Calculations on V on Si's site at the Frank partial of vacancy type in Si (Fd-3m) (Burgers vector 1/3⟨111⟩, line along ⟨110⟩, fault plane (111), core structure: 5/7 ring, with every atom fourfold, one defect per 15.4 Å of line) with dielectric-dependent r²SCAN hybrid on r²SCAN geometries (remark: the same calculation in r2SCAN missed its lab check) yield a segregation energy from the bulk (charge state -1) to the dislocation core (charge state 0), Fermi level at mid-gap, sign chosen so that positive means attraction of 1.92 eV.

Calculations on substitutional Fe on the Si site at the Si-core 90° Shockley partial in SiC (F-43m) (Burgers vector 1/6⟨112⟩, line along ⟨110⟩, glide plane (111), core structure: glide set, with the double-period reconstruction, one defect per 12.3 Å of line) with dielectric-dependent r²SCAN hybrid on r²SCAN geometries (remark: the same calculation in r2SCAN missed its lab check in Si) yield a segregation energy from the bulk (charge state -1) to the dislocation core (charge state 0), Fermi level at mid-gap, sign chosen so that positive means attraction of 1.82 eV.

With dielectric-dependent r²SCAN hybrid on r²SCAN geometries, we obtain for the In vacancy at the In-core 90° Shockley partial in InP (F-43m) (Burgers vector 1/6⟨112⟩, line along ⟨110⟩, glide plane (111), core structure: glide set, with the double-period reconstruction, one defect per 16.7 Å of line) (remark: the same calculation in r2SCAN missed its lab check in Si; includes the potential of a charged line, which depends on the cell; a neighbour fills the vacancy at the core or in the bulk) a dislocation binding energy of the defect with charge +1, positive if attractive of 2.35 eV.

Calculations on Be on Al's site at the Al core of the perfect 60° dislocation in AlAs (F-43m) (Burgers vector 1/2⟨110⟩, line along ⟨110⟩, glide plane (111), core structure: glide set, with a 5/7 ring and a single period, one defect per 16.1 Å of line) with HSE06 on r²SCAN geometries (remark: the same calculation in r2SCAN missed its lab check in Si; includes the potential of a charged line, which depends on the cell) yield a dislocation binding energy of the defect with charge -1, positive if attractive of 0.47 eV.

With r2SCAN meta-GGA, we obtain for C_i at the threading screw dislocation (b = c) in AlN (P6_3mc) ([0001] Burgers vector, [0001] line, energetically preferred core among those found, defect–defect distance along the line 10.0 Å) (remark: this method missed its lab check in Si; the core shifts or is rebuilt, so it depends on the defects' spacing) a binding energy to the dislocation (positive = attractive) at a Fermi level 1.18 eV above the VBM of 6.04 eV and a binding energy to the dislocation (positive = attractive) at a Fermi level 3.33 eV above the VBM of 6.36 eV.

Calculations on Sb on Ge's site at the 90° Shockley partial in Ge (Fd-3m) (Burgers vector 1/6⟨112⟩, line along ⟨110⟩, glide plane (111), core structure: glide set, with the single-period reconstruction, one defect per 16.1 Å of line) with r2SCAN meta-GGA (remark: this method missed its lab check in Si) yield a segregation energy from the bulk (charge state +1) to the dislocation core (charge state -1), Fermi level at mid-gap, sign chosen so that positive means attraction of 0.40 eV and a dislocation binding energy of the defect with charge +1, positive if attractive of 0.22 eV.